Compound & System & Method & Remark & Result \\
\hline
amorphous oxide with a metal composition of In:Ga:Zn = 2:1:1 & O atom (bonded to 2 In and 1 Ga; 3.25 Å from the defect) at an O vacancy holding one H (charge +1; as H on metal; the missing O was bonded to 3 In and 1 Zn; nearest metals Zn at 1.9 Å, In at 2.1 Å, In at 2.5 Å, In at 2.6 Å and Zn at 3.5 Å) & r2SCAN meta-GGA & such values missed their lab check; a learned potential made the glass & oxygen-17 quadrupolar coupling C_Q 4.32 MHz; η (EFG) 0.51 \\
(001)-stacked superlattice of perovskite-structured SrTiO₃ and BaZrO₃ & 1 and 1 cation planes in turn, stress-free, space group Pc, pseudocubic axes a ≤ b, single domain at 0 K and fixed strain & DFT-LDA & the same calculation in r2SCAN+rVV10 missed its lab check; the cell is polar, so this may be a frozen ferroelectric's response; omits the quantum motion that keeps real SrTiO3 non-polar & mean zero-frequency dielectric permittivity ε(0) 44.0; static ε_r normal to the layers 48.5; static dielectric tensor component ε_aa 41.7; total (electronic + ionic) dielectric constant along b 41.7; ε_c(0) 48.5 \\